First-principles data

Task: estimate the r2SCAN+rVV10 result for BaHfS3 [C2/m].
Answer: distance to the next valence band 0.01 eV

Task: estimate the r2SCAN+rVV10 result for BaLaAuSe2S [Cmcm].
Answer: distance to the next valence band 0.10 eV

Q: What does r²SCAN give for TlBaScF6 [P312]?
A: The distance to the next valence band is 1.58 eV.

Q: What does r2SCAN+rVV10 give for MgZnTe2 [I-42d, no. 122]?
A: The distance to the next valence band is 0.00 eV.

Q: What does r²SCAN give for MgCd2ZnO4 [Imma, no. 74]?
A: The distance to the next valence band is 0.00 eV.

Task: estimate the r²SCAN result for K2HfWO6 [Fm-3m, no. 225].
Answer: distance to the next valence band 0.00 eV

Task: estimate the r²SCAN result for Ag25Bi3O18 [P-3, no. 147].
Answer: distance to the next valence band 0.00 eV

Task: estimate the r²SCAN result for CdSiN2 [I-42d, no. 122].
Answer: distance to the next valence band 0.30 eV

Q: What does r²SCAN give for Ti2(PO4)2(SO4) [Cc]?
A: The distance to the next valence band is 0.05 eV.

Q: What does r2SCAN+rVV10 give for LiSrScCl6 [P-31c, no. 163]?
A: The distance to the next valence band is 0.00 eV.

Task: estimate the r²SCAN result for Ca2ZrSnO6 [R3, no. 146].
Answer: distance to the next valence band 0.01 eV

Task: estimate the r2SCAN+rVV10 result for RbTl4I5 [Immm].
Answer: distance to the next valence band 0.15 eV

Task: estimate the r2SCAN+rVV10 result for C2H5KN3O4PS [P-1, no. 2].
Answer: distance to the next valence band 0.00 eV

Task: estimate the r2SCAN+rVV10 result for Rb2CuScCl6 [Fm-3m, no. 225].
Answer: distance to the next valence band 0.00 eV

Task: estimate the r²SCAN result for Sn2O(SO4) [P-42_1c, no. 114].
Answer: distance to the next valence band 0.00 eV

Task: estimate the r2SCAN+rVV10 result for CsAgBrF [P6_3mc, no. 186].
Answer: distance to the next valence band 0.00 eV

Task: estimate the r2SCAN+U+rVV10 result for TiGeO3 [R-3].
Answer: distance to the next valence band 2.11 eV

Task: estimate the r2SCAN+rVV10 result for Tl2BeSnSe4 [I-4, no. 82].
Answer: distance to the next valence band 0.63 eV

Task: estimate the r²SCAN result for InGa2N3 [Cmc2_1, no. 36].
Answer: distance to the next valence band 0.00 eV

Q: What does r²SCAN give for Na3SnSi3O9F [C2/m, no. 12]?
A: The distance to the next valence band is 0.08 eV.

Task: estimate the r²SCAN result for Li2AlH5 [Cmcm, no. 63].
Answer: distance to the next valence band 0.33 eV

Q: What does r²SCAN give for CsKCd2F6 [P4/mmm, no. 123]?
A: The distance to the next valence band is 0.00 eV.

Task: estimate the r2SCAN+rVV10 result for C3H3InO6 [P6_3, no. 173].
Answer: distance to the next valence band 0.00 eV

Task: estimate the r²SCAN result for Er3CuSiS7 [P6_3, no. 173].
Answer: distance to the next valence band 0.00 eV

Task: estimate the r²SCAN result for Zn3B7O13Cl [F-43c].
Answer: distance to the next valence band 0.00 eV

Task: estimate the r²SCAN result for Bi2Ti2O7 [Ima2, no. 46].
Answer: distance to the next valence band 0.03 eV

Q: What does r²SCAN give for SrZrV2O8 [P-3m1, no. 164]?
A: The distance to the next valence band is 0.12 eV.

Q: What does r2SCAN+rVV10 give for C16H12FeO2Se [P-1, no. 2]?
A: The distance to the next valence band is 0.01 eV.

Task: estimate the r²SCAN result for Na2RhH5 [Pnma, no. 62].
Answer: distance to the next valence band 0.00 eV

Q: What does r²SCAN give for AgAsTeO6 [P-31c, no. 163]?
A: The distance to the next valence band is 0.00 eV.

Task: estimate the r²SCAN result for CuAsF6 [P-31c, no. 163].
Answer: distance to the next valence band 0.00 eV

Q: What does r²SCAN give for Sr4Al6WO16 [I-43m]?
A: The distance to the next valence band is 0.42 eV.